First-principles data

r2SCAN run on Ga4Fe in Im-3m finished: bulk modulus = 89 GPa
r2SCAN run on ZnGa2Al9 in P4/mmm finished: bulk modulus = 85 GPa
r2SCAN run on ZrMg7 in I4/mmm finished: bulk modulus = 46 GPa
r2SCAN run on MgRuIrSi in F-43m finished: bulk modulus = 228 GPa
r2SCAN run on Fe2ZrGa in Pmma finished: bulk modulus = 128 GPa
r2SCAN run on AlFe2Zr2 in Immm finished: bulk modulus = 117 GPa
r2SCAN run on NiSrGe in C2/m finished: bulk modulus = 51 GPa
r²SCAN+rVV10 run on InY2S in R-3m finished: bulk modulus = 75 GPa
r²SCAN+rVV10 run on AuRbBr3 in C2/m finished: bulk modulus = 18 GPa
r2SCAN run on BiSn3Sc2 in I41/amd finished: bulk modulus = 66 GPa
r2SCAN run on Ta3In2S6 in R32 finished: bulk modulus = 33 GPa
r2SCAN run on Zn4Ag8Ca in I4/mmm finished: bulk modulus = 91 GPa
r2SCAN run on Pt8As in I4/mmm finished: bulk modulus = 247 GPa
r²SCAN+rVV10 run on anti-Th3P4-type Bi3Tb4 finished: bulk modulus = 65 GPa
r²SCAN+rVV10 run on ordered BaTe0.75S0.25 in Pmmm finished: bulk modulus = 35 GPa
r²SCAN+U run on CrAlGa2O6 in R3 finished: bulk modulus = 239 GPa
r2SCAN run on Zn3CuTa2 in P63/mmc finished: bulk modulus = 174 GPa
r2SCAN run on Ir3RuO8 in Immm finished: bulk modulus = 289 GPa
r2SCAN run on Sc6CP2S3 in C2/m finished: bulk modulus = 106 GPa
r2SCAN run on Mo3W6Nb2 in C2/m finished: bulk modulus = 277 GPa
r²SCAN+rVV10 run on K3Al2As3 in P21/m finished: bulk modulus = 23 GPa
r2SCAN run on Ir3Rh2Co2 in C2/m finished: bulk modulus = 287 GPa
r2SCAN run on BiAg3F7 in Cm finished: bulk modulus = 52 GPa
r2SCAN run on TiP4 in C2/c finished: bulk modulus = 94 GPa